{"compound": "La8Ti3W13O51", "space_group": "P3m1", "system": "wavelength: 633, thickness: 10", "method": "r2SCAN", "absolute reflectance anisotropy between polarizations at 633 nm [points]": 18, "average C_abs/V of a small sphere in water (λ = 400–700 nm) [μm² per μm³]": 6.5, "average C_abs/V of a small sphere in water (λ = 700–1350 nm) [μm² per μm³]": 45.2, "avg. imaginary dielectric constant from band-to-band transitions (800–2500 nm)": 8.4}
{"compound": "Cu3GaS4", "space_group": "P-43m", "method": "r2SCAN", "absolute reflectance anisotropy between polarizations at 633 nm [points]": 0, "avg. imaginary dielectric constant from band-to-band transitions (800–2500 nm)": 8.3, "average C_abs/V of a small sphere in water (λ = 700–1350 nm) [μm² per μm³]": 38.6, "average C_abs/V of a small sphere in water (λ = 400–700 nm) [μm² per μm³]": 7.9}
{"compound": "rock-salt ZrN", "space_group": "Fm-3m", "method": "r2SCAN", "absolute reflectance anisotropy between polarizations at 633 nm [points]": 0}
{"compound": "Pd4Mg4Li2GeSb3", "space_group": "Cmm2, orthorhombic", "method": "r2SCAN+rVV10", "absolute reflectance anisotropy between polarizations at 633 nm [points]": 2, "CIELAB a* − b*": 11}
{"compound": "Si13C12N", "space_group": "R3, rhombohedral", "method": "r2SCAN", "absolute reflectance anisotropy between polarizations at 633 nm [points]": 0, "avg. imaginary dielectric constant from band-to-band transitions (800–2500 nm)": 1.1, "average C_abs/V of a small sphere in water (λ = 700–1350 nm) [μm² per μm³]": 21.1, "average C_abs/V of a small sphere in water (λ = 400–700 nm) [μm² per μm³]": 0.8}
{"compound": "CuZnSe2", "space_group": "P3m1", "method": "r2SCAN", "absolute reflectance anisotropy between polarizations at 633 nm [points]": 10, "avg. imaginary dielectric constant from band-to-band transitions (800–2500 nm)": 11.1, "average C_abs/V of a small sphere in water (λ = 700–1350 nm) [μm² per μm³]": 26.8, "average C_abs/V of a small sphere in water (λ = 400–700 nm) [μm² per μm³]": 8.2}
{"compound": "Sc3O4", "space_group": "Fd-3m, cubic", "method": "r2SCAN", "absolute reflectance anisotropy between polarizations at 633 nm [points]": 0, "avg. imaginary dielectric constant from band-to-band transitions (800–2500 nm)": 4.5, "average C_abs/V of a small sphere in water (λ = 700–1350 nm) [μm² per μm³]": 38.2, "average C_abs/V of a small sphere in water (λ = 400–700 nm) [μm² per μm³]": 4.9}
{"compound": "CuLi3S8", "space_group": "C2/m, monoclinic", "method": "r2SCAN", "absolute reflectance anisotropy between polarizations at 633 nm [points]": 48, "avg. imaginary dielectric constant from band-to-band transitions (800–2500 nm)": 9.9, "average C_abs/V of a small sphere in water (λ = 700–1350 nm) [μm² per μm³]": 14.9, "average C_abs/V of a small sphere in water (λ = 400–700 nm) [μm² per μm³]": 24.3}
{"compound": "TaBi6O12", "space_group": "R-3, rhombohedral", "method": "r2SCAN+rVV10", "absolute reflectance anisotropy between polarizations at 633 nm [points]": 1}
{"compound": "TaHg4Bi2O3F7", "space_group": "Pc, monoclinic", "system": "wavelength: 633, thickness: 10", "method": "r2SCAN+rVV10", "absolute reflectance anisotropy between polarizations at 633 nm [points]": 72}
{"compound": "ScZnSe", "space_group": "P4/nmm, tetragonal", "method": "r2SCAN", "absolute reflectance anisotropy between polarizations at 633 nm [points]": 19, "avg. imaginary dielectric constant from band-to-band transitions (800–2500 nm)": 24.7, "average C_abs/V of a small sphere in water (λ = 700–1350 nm) [μm² per μm³]": 9.4, "average C_abs/V of a small sphere in water (λ = 400–700 nm) [μm² per μm³]": 19.9}
{"compound": "Sr2BiF2", "space_group": "I4/mmm", "method": "r2SCAN+rVV10", "absolute reflectance anisotropy between polarizations at 633 nm [points]": 74, "avg. imaginary dielectric constant from band-to-band transitions (800–2500 nm)": 0.1, "average C_abs/V of a small sphere in water (λ = 700–1350 nm) [μm² per μm³]": 2.9, "average C_abs/V of a small sphere in water (λ = 400–700 nm) [μm² per μm³]": 38.1}
{"compound": "GaHfN2", "space_group": "P3m1", "method": "r2SCAN+rVV10", "absolute reflectance anisotropy between polarizations at 633 nm [points]": 15}
{"compound": "Tl3Ta2O6", "space_group": "P63/mcm", "method": "r2SCAN+rVV10", "absolute reflectance anisotropy between polarizations at 633 nm [points]": 39}
{"compound": "Sc5O7", "space_group": "C2/m, monoclinic", "method": "r2SCAN", "absolute reflectance anisotropy between polarizations at 633 nm [points]": 1, "avg. imaginary dielectric constant from band-to-band transitions (800–2500 nm)": 4.3, "average C_abs/V of a small sphere in water (λ = 700–1350 nm) [μm² per μm³]": 19.5, "average C_abs/V of a small sphere in water (λ = 400–700 nm) [μm² per μm³]": 5.2}
{"compound": "NaSn2As2", "space_group": "R-3m", "system": "wavelength: 633, thickness: 10", "method": "r2SCAN+rVV10", "absolute reflectance anisotropy between polarizations at 633 nm [points]": 11}